Calculated properties

α-cristobalite SiO₂ (101) with silanol number α_OH = 4.9 nm⁻² (single silanols), C atom (in C5H14OSbSiTe; bonded to 3 H and Si; one of 3 alike) of the adsorbed product of the step O-Sb(OEt)2* + Te(SiMe3)2 → O-Sb(OEt)(Te(SiMe3))* + SiMe3(OEt) (earlier: Sb(OEt)3 binds at O-H and loses OEt as EtOH), coverage 0.61 per nm²; r2SCAN+rVV10 (remark: the product may have lower forms); carbon–hydrogen bond length: 1.09 Å; carbon–silicon bond length: 1.86 Å; vertical distance above the highest heavy atom of the adsorbate-free surface: 3.1 Å
hydroxyl-terminated α-Al₂O₃(0001) at a bridging OH coverage of 15.3 nm⁻², C atom (in C5H5Co; bonded to H, 2 C and Co; one of 5 alike) of the adsorbed product of the step O-H* + CoCp2 → O-Co(C5H5)* + CpH, coverage 0.73 per nm²; r2SCAN+rVV10 (remark: the program warned about the relaxation's electronic state; the product may have lower forms); carbon–hydrogen bond length: 1.08 Å; lower end of the C–C bond-length range: 1.41 Å; C-C bond length (max): 1.42 Å; carbon–cobalt bond length: 2.32 Å; vertical distance above the highest heavy atom of the adsorbate-free surface: 3.3 Å